{"formula": "trigonal MgCd₃S₃Se", "sg": "P3m1", "case": "P = 1 GPa", "xc": "SG4", "volume [Å³ per atom]": 24.6}
{"formula": "monoclinic AsN (arsenic nitride)", "sg": "C2/m", "xc": "rev-vdW-DF2", "remark": "doubtful", "lattice constant c [Å]": 8.949}
{"formula": "monoclinic SrCaAl₄O₈", "sg": "Pm", "xc": "vdW-DF", "remark": "doubtful", "hole mass (harmonic mean over directions) [m_e]": 1.099}
{"formula": "orthorhombic La₄Zn₄Ge₂InSn", "sg": "Imm2", "xc": "MACE-MPA-0 (machine-learned potential)", "formation energy [eV per atom]": -0.61}
{"formula": "rhombohedral LuInB₂O₆", "sg": "R-3", "xc": "DFT-PBEsol", "elastic constant C13 [GPa]": 113.0, "elastic constant C33 [GPa]": 179.3, "elastic constant C44 [GPa]": 70.18, "Poisson's ratio (Hill average)": 0.312, "longitudinal speed of sound in a polycrystal [km/s]": 6.374, "transverse speed of sound in a polycrystal [km/s]": 3.334}
{"formula": "MgCdHgSe3", "sg": "Imm2", "xc": "PET-MAD-S 1.6 (machine-learned potential)", "formation energy [eV per atom]": -0.83}
{"formula": "Sc5Cr", "sg": "Cmmm", "xc": "DFT-PBEsol", "remark": "not the ground state", "formation energy [eV per atom]": 0.15}
{"formula": "tetragonal AlBAs₂", "sg": "P-4m2", "case": "biaxially strained by -1% in the (001) plane", "xc": "DFT-PBEsol", "lowest optical phonon at the zone centre (negative if imaginary) [cm⁻¹]": 114.7, "mean lattice thermal conductivity at 300 K [W/(m K)]": 76.44, "lattice thermal conductivity across the c axis at 300 K [W/(m K)]": 81.16, "lattice thermal conductivity along the c axis at 300 K [W/(m K)]": 67.02, "mean lattice thermal conductivity at 300 K with a single isotope of each element [W/(m K)]": 77.45}
{"formula": "tetragonal ZrRhPtIn", "sg": "I-4m2", "xc": "HSE12s", "density of states within about 0.2 eV of the Fermi level [states/eV per atom]": 0.126}
{"formula": "monoclinic Y₂ZnSnN₄", "sg": "Pm", "xc": "HSEsol", "computed band gap [eV]": 1.09}
{"formula": "Mg2HgZn2S5", "sg": "R3m", "xc": "RS-DDH", "computed band gap [eV]": 2.51}
{"formula": "NiAs-type aluminum arsenide", "xc": "rSCAN", "remark": "doubtful", "density of states within about 0.4 eV of the Fermi level [states/eV per atom]": 0.221}
{"formula": "trigonal InAl₂SbAs₂", "sg": "P3m1", "xc": "PET-OMAD-S (machine-learned potential)", "remark": "without LO-TO splitting", "highest zone-center phonon [cm⁻¹]": 351}
{"formula": "triclinic Sr₂Al₄Te₅Se₃", "sg": "P1", "xc": "LC-ωPBE", "computed band gap [eV]": 7.10}
{"formula": "MgHg3RhNi", "sg": "C2/m", "case": "at 12 GPa", "xc": "r2SCAN+rVV10", "volume [Å³ per atom]": 17.8}
{"formula": "ZnGeN2", "sg": "I-42d", "xc": "N12", "static dielectric constant": 10.2}